According to DD-PBE0 on HSE06 geometries, an Au substitutional on Ga (Au_Ga) in gallium arsenide GaAs (charge +1, spin 3/2, about C3v symmetry, nucleus: As with 4 Ga at 2.45 to 2.46 Å, 6.21 Å from the atom with the most spin, mean of 3 alike) (remark: the ground state is unsure; the isotropic part lacks core polarization) has a Fermi contact hyperfine constant of ⁷⁵As of 11.0 MHz and an axial hyperfine interaction parameter b for ⁷⁵As (where A∥ = a + 2b) of 4.38 MHz.